DFT results

Formula & Space group & Method & Remark & Energy of mixing from SrTiO3 and BaTiO3 in the Pm-3m structure [meV/atom] \\
\hline
Ti$_{2}$SrBaO$_{6}$ & #225 & r²SCAN & doubtful: the cell and its end members may not have kept one structure & 9.147 \\